First-principles data

AM05 gives a neutral Sr-on-Ca antisite (site 2 of 2) in SrCa2YSe4 (P2/m) (32-atom cell) an electronic density of states near the Fermi level (within about 0.4 eV) of 0.275 states/eV per atom.
DFT-r2SCAN predicts that In incorporated on the Si sublattice (In(Si)) in Hf3Si2 (P4/mbm, No. 127) (on 1 of 12 sublattice sites) has an energy of substitution of 2.23 eV.
EAM (force field) gives the (11-20) surface of CoNi3 (R-3m) (6.1 Å film) a γ_surf of 2.12 J/m².
DFT-HSE06 gives Zr incorporated on the Ca sublattice (Zr(Ca)) in CaNi3Si2 (P6/mmm, No. 191) (on 1 of 6 sublattice sites) an electronic density of states near the Fermi level (within about 0.4 eV) of 0.441 states/eV per atom.
MEAM (force field) predicts that a (110)-oriented Ti3Pt5 surface (P4/mmm, No. 123) (slab thickness = 9.3 Å) has a γ_surf of 2.19 J/m².
DFT-r2SCAN gives W incorporated on the Mo sublattice (W(Mo)) in NbMoCo6 (Pmm2, No. 25) (on 1 of 4 sublattice sites) an energy of substitution of -0.06 eV.
r²SCAN+rVV10 gives a neutral H interstitial in NaMgCuF6 (P312) (27-atom cell, from the pure elements) a defect formation energy of -1.42 eV.
AM05+U predicts that Zn incorporated on the Al sublattice (Zn(Al)) in YAB (YAl3B4O12) (R32, No. 155) (on 1 of 6 sublattice sites) has a net magnetic moment of the simulation cell (spin only) of 0.998 μB and a maximum site-projected spin moment of 0.127 μB.